DFT results

At the the learned potential PET-MAD, at its own relaxed structure and not DFT's level, tetragonal zinc gallate [I-4] shows a volume after relaxation with a machine learning potential of 12.86 Å^3/atom, a MLIP formation energy (MLIP-relaxed structures) of -1.889 eV/atom and a MLIP energy above competing phases (MLIP-relaxed structures) of 134 meV/atom. According to r2SCAN+U, Co2O(PO4) [Pnma] has a heat of formation of -1.84 eV/atom. At the GGA-PBE level, CrOsCu [P-3m1] shows a crystallographic density D_x of 13.07 g/cm3, an E_compound − E_competing phases of 133 meV/atom, a cohesive energy of the solid of 5.22 eV/atom and a density of states at the Fermi level of 0.86 per eV per atom. In experiments on Cu3FeS8 (fukuchilite, Pa-3), the density is 4.86 g/cm³ (natural mineral, intergrown with pyrite and covellite). At the GGA-PBE level, monoclinic Cu3FeS8 [P2/m] shows a crystallographic density D_x of 4.35 g/cm3, an E_compound − E_competing phases of 48 meV/atom, a cohesive energy of the solid of 3.52 eV/atom and a density of states at the Fermi level of 0.42 per eV per atom. At the r²SCAN level, hexagonal Sr5CdSn3 [P6_3/mcm] shows a crystallographic density D_x of 4.77 g/cm3, an E_compound − E_competing phases of 100 meV/atom, a cohesive energy of the solid of 2.82 eV/atom and a density of states at the Fermi level of 0.85 per eV per atom. At the r²SCAN level, cubic MgZrFe4 [F-43m] shows a maximum on-site magnetic moment of 2.51 μ_B, a volume magnetization μ_0M of 1.07 T, a modulus of the electron spin polarization P(E_F) of 70 % and an energy advantage of parallel spin alignment over the best alternative arrangement of 65 meV per magnetic atom. According to r²SCAN, cubic GdNiSb has a cell volume per atom of 21.6 Å^3/atom. According to r2SCAN+rVV10, orthorhombic barium zirconium selenide [Pnma] has a net magnetization of 0.00 μ_B/atom.